Task: estimate the r²SCAN result for B substituting for N (next to 3 Ti and 3 Zr) in ZrTiV2N4 in R-3m (12.5% B).
Answer: density of states within about 0.4 eV of the Fermi level 0.585 states/eV per atom

Q: What does r²SCAN+D3(BJ)-ATM+SOC give for Ir₅WTi₆(010) in No. 65 (6.4 Å film)?
A: The surface energy is 2.45 J/m².

Task: estimate the HSE06 result for a neutral N-site vacancy (site 2 of 4) in ordered Ga₁.₅Al₀.₅NSb in No. 1 (32-atom cell, from the pure elements) (remark: doubtful: it includes the strain energy of another functional's geometry).
Answer: defect formation energy 1.56 eV

Task: estimate the PBEsol result for AuMgSr(001) in No. 62 (4.5 Å film).
Answer: density of states within about 0.2 eV of the Fermi level 0.597 states/eV per atom

Task: estimate the HSE12s result for the (110) surface of Y4Au3Zn in P4/mmm (10.1 Å film).
Answer: work function 3.43 eV

Task: estimate the PBEsol result for Ir substituting for Co (site 2 of 2) in Co3Pd5 in P4/mmm (8.33% Ir).
Answer: lattice constant a 2.669 Å, lattice constant c 14.91 Å, mean distance from the doped site to its 12 nearest neighbours 2.657 Å and change in volume per atom 0.897 %

Task: estimate the PBEsol+SOC result for PdCoSi(100) in No. 129 (3.5 Å film) (remark: doubtful: it includes the strain energy of another functional's geometry).
Answer: surface energy 2.22 J/m²

Q: What does MACE-MPA-0 (machine-learned potential) give for a neutral interstitial H atom in PbBPO₅ (lead borophosphate) in No. 152 (24-atom cell, from the pure elements)?
A: The defect formation energy is -0.22 eV.

Task: estimate the r²SCAN result for neutral Au on the As site in Au₃K₃As₂ in No. 166 (32-atom cell, from the pure elements).
Answer: defect formation energy 1.74 eV

Q: What does r²SCAN give for the (110) surface of bcc Fe in Im-3m (7.9 Å film)?
A: The surface energy is 2.54 J/m².
Measurements on Fe (bcc, Im-3m) find a mean surface energy of 2.1 J/m².

Task: estimate the BEEF-vdW result for Ga₃CuHf₃ in No. 12.
Answer: density of states within about 0.4 eV of the Fermi level 0.575 states/eV per atom

Task: estimate the HISS result for NiAs-type cobalt(II) sulfide.
Answer: density of states within about 0.2 eV of the Fermi level 0.332 states/eV per atom and mean Fermi velocity 5.936 10⁵ m/s

Task: estimate the r²SCAN result for ordered Ba₀.₅Sr₀.₅Ga₂Te₄ in No. 21.
Answer: mean distance from Ba to its 8 nearest neighbours 3.602 Å

Task: estimate the HSE06 result for RuBa₂NaO₆(110) in No. 225 (8.7 Å film).
Answer: largest spin moment on one atom 0.638 μB

Q: What does PBEsol give for InZnPO in No. 26?
A: The theoretical band gap is 0.00 eV.

Q: What does MACE-MPA-0 (machine-learned potential) give for Co₂Cu₂In₃Sb₃ in No. 156?
A: The shear modulus (Hill average) is 25.36 GPa, the Young's modulus (Hill average) is 67.97 GPa, the elastic constant C11 is 102.8 GPa, the elastic constant C12 is 58.96 GPa, the elastic constant C13 is 55.65 GPa and the elastic constant C33 is 91.94 GPa.

Q: What does r²SCAN+rVV10 give for a neutral Cd-on-Sn antisite (site 2 of 3) in CdSn3O4 in P21/m (32-atom cell, from the pure elements)?
A: The defect formation energy is 1.68 eV.

Q: What does HSE06 give for Bi₂RbBr₇(110) in No. 2 (12.7 Å film)?
A: The ionization potential is 6.21 eV.

Q: What does PBEsol give for a neutral K-site vacancy in NaKRbSb in No. 216 (32-atom cell) (remark: doubtful: the moment doesn't fit the electron count, so bands are partly filled on this k-mesh)?
A: The net spin moment of the cell is 0.763 μB and the largest spin moment on one atom is 0.037 μB.

Task: estimate the r²SCAN result for InPdPtZr(110) in No. 216 (9.3 Å film).
Answer: work function 4.05 eV

Task: estimate the MEAM (force field) result for MgCa₄(001) in No. 114 (11.5 Å film).
Answer: surface energy 0.53 J/m²

Q: What does HSE06 give for neutral Ba on the In site (site 3 of 3) in In₆Ag₆Ba in No. 12 (26-atom cell, from the pure elements) (remark: doubtful: it includes the strain energy of another functional's geometry)?
A: The defect formation energy is 1.12 eV.

Q: What does r²SCAN give for Lu2InF7 in Cmmm?
A: The lattice constant a is 6.892 Å, the lattice constant b is 11.13 Å, the lattice constant c is 4.278 Å, the density is 6.047 g/cm³, the mean distance to the nearest neighbour is 2.254 Å and the mean distance from Lu to its 7 nearest neighbours is 2.188 Å.

Q: What does HSE12s give for Ga₄CuCo₅(110) in No. 123 (4.0 Å film) (remark: doubtful)?
A: The work function is 4.25 eV.

Task: estimate the PBEsol result for SnPdHf in No. 186.
Answer: density of states within about 0.4 eV of the Fermi level 0.262 states/eV per atom

Task: estimate the optB88-vdW result for a thin (101)-oriented layer of Zn₃HfMg₂ (about 12 Å thick ({310} on the underlying cubic axes), with In for the outermost Mg).
Answer: density of states within about 0.2 eV of the Fermi level 0.530 states/eV per atom

Task: estimate the mBEEF result for BaCaAg2TeSF2 in Imm2 (remark: doubtful: it includes the strain energy of another functional's geometry).
Answer: energy of formation -2.12 eV per atom

Task: estimate the r²SCAN+rVV10 result for a neutral Pd-site vacancy in CuPd in No. 166 (32-atom cell).
Answer: density of states within about 0.4 eV of the Fermi level 0.506 states/eV per atom

Q: What does PBEsol give for the (110) surface plane of RuH (ruthenium monohydride) in No. 225 (9.8 Å film)?
A: The work function is 4.54 eV.

Task: estimate the r²SCAN+rVV10 result for Br substituting for S (site 2 of 3) in BeY3CrS7 in P63 (1 in 14) (remark: not the ground state).
Answer: net spin moment of the cell 7 μB and largest spin moment on one atom 3.319 μB

Q: What does PET-OMat-S (machine-learned potential) give for Sc5GeS4 in I4/m?
A: The elastic constant C44 is 38.63 GPa, the Poisson's ratio (Hill average) is 0.261, the longitudinal speed of sound in a polycrystal is 6.582 km/s, the transverse speed of sound in a polycrystal is 3.744 km/s and the elastic Debye temperature is 468.5 K.

Q: What does r²SCAN give for a substitutional Te impurity at the Bi site in BiAuKRb in No. 40 (1 in 8) (remark: doubtful)?
A: The substitution energy is -0.46 eV.